Computed values

melt-quenched amorphous La2Si2O7, substitutional Fe on the Si site (Fe_Si), arithmetic mean over sites / HSE06 hybrid DFT (remark: this method failed its lab check; a learned potential made the glass) / effective correlation energy U (charge -1): 2.32 eV / effective correlation energy U (charge -2): 1.40 eV
melt-quenched amorphous La2Hf2O7, substitutional W on the Hf site (W_Hf), arithmetic mean over sites / HSE06 hybrid DFT (remark: this method failed its lab check; a learned potential made the glass) / effective correlation energy U (charge +1): 0.58 eV / effective correlation energy U (charge 0): 0.55 eV
melt-quenched amorphous Al2O3, substitutional Os on the Al site (Os_Al), arithmetic mean over sites / HSE06 hybrid DFT (remark: this method failed its lab check; a learned potential made the glass) / effective correlation energy U (charge +2): 1.32 eV / effective correlation energy U (charge +1): 1.23 eV / effective correlation energy U (charge 0): 0.93 eV
amorphous Si2N2O, Cl on N's site, mean over sites / HSE06 hybrid DFT (remark: this method failed its lab check in oxides; a learned potential made the glass; only 2 of 6 sites gave a value) / effective correlation energy U (charge +1): -1.34 eV / effective correlation energy U (charge 0): 2.43 eV
melt-quenched amorphous SiO2, substitutional Sn on the Si site (Sn_Si), arithmetic mean over sites / HSE06 hybrid DFT (remark: this method failed its lab check; a learned potential made the glass; HSE06 spreads holes too much in silica) / effective correlation energy U (charge -1): 0.31 eV
melt-quenched amorphous LaAlO3, substitutional Ta on the La site (Ta_La), arithmetic mean over sites / HSE06 hybrid DFT (remark: this method failed its lab check; a learned potential made the glass) / effective correlation energy U (charge +1): 0.34 eV / effective correlation energy U (charge 0): 0.49 eV
amorphous ZrO2, W on Zr's site, mean over sites / HSE06 hybrid DFT (remark: this method failed its lab check; a learned potential made the glass) / effective correlation energy U (charge +1): 0.64 eV / effective correlation energy U (charge 0): 0.60 eV
melt-quenched amorphous TiO2, substitutional Sb on the Ti site (Sb_Ti), arithmetic mean over sites / HSE06 hybrid DFT (remark: this method failed its lab check; a learned potential made the glass) / effective correlation energy U (charge 0): -1.35 eV